When Pd$_{2}$RuCoLa$_{8}$ (P2/m) is calculated with r2SCAN, the average partial charge on lanthanum by Bader partitioning is 0.93 e, the average partial charge on cobalt by Bader partitioning is -1.79 e, the average partial charge on ruthenium by Bader partitioning is -2.03 e and the average partial charge on palladium by Bader partitioning is -1.82 e.
When WCrPmO$_{6}$ (P$\bar{3}$1c) is calculated with r²SCAN+U, the μ$_{net}$ without 4f moments is 3 μB per formula unit and the magnetic polarization J with 4f moments omitted is 0.30 T.
We ran r²SCAN shifted to the HSE06 gap on ZnCaAsF (P4/nmm) and found that its refractive index extrapolated to infinite wavelength is 2.74, its high-frequency dielectric constant is 7.50, its n at 589 nm is 3.01, its Δn(λ → ∞) is 0.213, its optical anisotropy Δn (589 nm) is 0.337 and its direct absorption edge (α = 1 μm⁻¹) is 2.79 eV.
When Ga$_{2}$La$_{6}$C (P2$_{1}$/c) is calculated with r2SCAN, the Ga 4p orbital occupancy per atom is 2.2, the mean energy of the filled gallium 4p states measured from the Fermi level is -1.16 eV, the C 2p orbital occupancy per atom is 3.0 and the mean energy of the filled carbon 2p states measured from the Fermi level is -2.01 eV.
When La$_{2}$TeO$_{6}$ (P321) is calculated with r2SCAN, the Te 5p orbital occupancy per atom is 1.2, the normalized first moment of the occupied Te 5p projected density of states about the VBM is -4.79 eV, the O 2p orbital occupancy per atom is 4.9 and the normalized first moment of the occupied O 2p projected density of states about the VBM is -1.82 eV.
We ran r2SCAN on Ga$_{5}$Pd$_{4}$La$_{2}$ (Fmmm) and found that its plasma energy ħω_p is 3.83 eV, its rms electron group velocity at E$_{F}$ is 5.77 ×10⁵ m/s, its interconnect figure of merit ρλ is 20.3 ×10⁻¹⁶ Ω m², its minimum plasma frequency is 2.61 eV, its maximum Drude plasma frequency is 4.37 eV and its product of bulk resistivity and mean free path (ρ$_{0λ}$) along the optimal axis is 16.5 ×10⁻¹⁶ Ω m².
We ran r2SCAN on AuCu$_{3}$F$_{8}$ (P$\bar{1}$) and found that its shear modulus of elasticity is 14.1 GPa, its Young's modulus E is 35.9 GPa, its negative ratio of transverse to axial strain is 0.28, its mass density is 5.58 g/cm3, its inverse volume compressibility is 16.8 GPa and its universal anisotropy index (5G_V/G$_{R}$ + K$_{V}$/K$_{R}$ − 6) is 6.2.
We ran r2SCAN on RbSbAs$_{2}$O$_{8}$ (P$\bar{3}$) and found that its ΔH$_{f}$ is -1.53 eV atom⁻¹.
When SnPd$_{5}$Mn (P4/mmm) is calculated with r2SCAN, the ε$_{2}$^inter(0.5 eV) is 33, the ε$_{2}$^inter(0.75 eV) is 19, the ε$_{2}$^inter(1 eV) is 19, the ε$_{2}$^inter(1.25 eV) is 20, the ε$_{2}$^inter(1.5 eV) is 25 and the ε$_{2}$^inter(2 eV) is 24.
When FrNbBr6 (C2/c) is calculated with r²SCAN+rVV10, the Nb 4d orbital occupancy per atom is 3.6, the Br 4p orbital occupancy per atom is 5.3 and the normalized first moment of the occupied Br 4p projected density of states about the VBM is -1.51 eV.
We ran r2SCAN on CrZr$_{5}$ (C2/m) and found that its Fermi-level DOS projected onto Zr 4d orbitals (per eV per Zr atom) is 1.23 and its Fermi-level DOS projected onto Cr 3d orbitals (per eV per Cr atom) is 0.52.
When CrKP$_{2}$Se$_{7}$ (C2) is calculated with HSE06, the calculated band gap is 2.31 eV.
We ran r2SCAN on Rh$_{2}$NiNa$_{2}$S$_{6}$ (C2/m) and found that its average partial charge on sodium by Bader partitioning is 0.86 e, its average partial charge on nickel by Bader partitioning is 0.78 e, its average partial charge on rhodium by Bader partitioning is 0.63 e and its average partial charge on sulfur by Bader partitioning is -0.63 e.
We ran r2SCAN on Ni2Ru2Ir5 (P-1) and found that its real part of the dielectric function at 633 nm is -29 and its dielectric loss factor ε″ at 633 nm wavelength is 38.
When Co$_{3}$MoHf$_{2}$ (P6$_{3}$/mmc) is calculated with r2SCAN, the Bader volume averaged over Hf sites is 14.0 Å³, the Bader volume averaged over Mo sites is 17.5 Å³ and the Bader volume averaged over Co sites is 14.3 Å³.
When MnPdSi (Pnma) is calculated with r2SCAN, the saturation magnetic polarisation J$_{s}$ is 0.90 T and the spin polarization at E$_{F}$ is -14 %.
We ran r2SCAN on BiPd$_{12}$Y$_{3}$ (P4/mmm) and found that its atomic volume is 17.2 Å³ per atom.
When Al$_{3}$NiLa (I4mm) is calculated with r2SCAN, the ρλ figure of merit along the worst transport axis is 14.5 ×10⁻¹⁶ Ω m².
When PuCuRbTe$_{3}$ (Cmcm) is calculated with r²SCAN+rVV10, the abs(m$_{spin}$) on Pu (SOC) is 4.34 Bohr magnetons.
We ran r2SCAN on SnPd$_{4}$BaP$_{2}$ (P4/mmm) and found that its N(E$_{F}$) including spin-orbit coupling is 0.58 per eV per atom.
We ran r2SCAN on Pd$_{4}$YSr$_{2}$Sb$_{3}$ (P$\bar{4}$m2) and found that its real part of the dielectric function at 633 nm is 0.30 and its dielectric loss factor ε″ at 633 nm wavelength is 12.
We ran r2SCAN on Rh$_{3}$Mg$_{7}$ (C2/m) and found that its ΔH$_{f}$ is -0.34 eV atom⁻¹.
We ran r2SCAN on ZnScY (P6$_{3}$/mmc) and found that its zinc electric field gradient (V$_{zz}$) is -0.91 ×10²¹ V/m², its Zn quadrupolar asymmetry parameter η$_{Q}$ is 0.00, its magnitude of the Zn quadrupole coupling constant is 2.70 MHz and its highest nuclear quadrupole resonance frequency of zinc is 0.809 MHz.
We ran r2SCAN on Ga$_{4}$Au$_{3}$CuBa$_{2}$ (P$\bar{4}$m2) and found that its mass density is 9.00 g/cm3.